First-principles data

Task: estimate the HISS result for interstitial O near the interface of amorphous Al2O3 on amorphous In3GaZn2O8 (2.5 Å into the amorphous In3GaZn2O8 from interface 2, bonded to 1 Ga + 2 In + 1 Zn at charge +1, bonded to 3 In + 1 Zn at charge -2) (remark: one site in one model; the glass itself may hold the carrier; the same calculation in HSE06 missed its lab check).
Answer: thermodynamic transition level ε(0/-2) relative to the valence band maximum of amorphous In3GaZn2O8 2.41 eV